{"compound": "Li4H16Sb3PC4O12", "space_group": "P1", "method": "rVV10", "remark": "doubtful: the cell isn't fully relaxed", "electron band mass [m_e]": 0.64}
{"compound": "Pb4SnSe2Te3", "space_group": "Imm2", "system": "under biaxial strain of +4.5% in the (010) plane, other dimensions fixed", "method": "DFT (PBEsol)", "electron band mass [m_e]": 0.15}
{"compound": "CsHgNO3Cl2", "space_group": "P63/mmc", "system": "-0.5% isotropic strain within the (10-10) plane", "method": "DFT (PBEsol)", "electron band mass [m_e]": 1.01}
{"compound": "C2N2S2Se", "space_group": "Pnma", "system": "under 1 GPa pressure", "method": "r2SCAN+D3(BJ)", "electron band mass [m_e]": 0.73}
{"compound": "Mg3PbZn2S6", "space_group": "P1", "method": "BLYP+D3(BJ)", "electron band mass [m_e]": 1.05}
{"compound": "AgCN", "space_group": "R3m", "system": "+1% biaxial strain in the (11-20) plane", "method": "GLLB-SC", "remark": "doubtful", "electron band mass [m_e]": 0.82}
{"compound": "YbIn2O4", "space_group": "C2/m", "method": "AK13", "electron band mass [m_e]": 0.38}
{"compound": "Sb4S3Se3", "system": "2D form, +4% in-plane biaxial strain", "method": "DFT (PBEsol)", "electron band mass [m_e]": 0.13}
{"compound": "SnBrI", "space_group": "Pnma", "system": "+0.5% isotropic strain within the (001) plane", "method": "rVV10", "electron band mass [m_e]": 0.41}
{"compound": "Cd5Mg2S6Se", "space_group": "R3m", "method": "DFT (PBEsol)", "electron band mass [m_e]": 0.15}
{"compound": "Tl2HgSnS4", "space_group": "C2", "system": "in the unit cell of Cs2HgSnS4", "method": "DFT (LDA)", "remark": "doubtful", "electron band mass [m_e]": 0.56}
{"compound": "YScCu2O4", "space_group": "P-3m1", "system": "-1.2% isotropic strain within the (0001) plane", "method": "DFT (PBEsol)", "electron band mass [m_e]": 0.91}
{"compound": "Sb2Te3", "space_group": "P21/m", "method": "r2SCAN+D3(BJ)", "electron band mass [m_e]": 0.08}
{"compound": "Al7As4Sb3", "space_group": "R3", "method": "DFT (PBEsol)", "electron band mass [m_e]": 0.32}
{"compound": "RbLiGeF6", "space_group": "P312", "method": "DFT (PBEsol)", "electron band mass [m_e]": 0.71}
{"compound": "PbS", "space_group": "R3m", "method": "WC", "electron band mass [m_e]": 0.71, "measured": "PbS (halite, Fm-3m): electron mass = 0.16 m_e (density-of-states)"}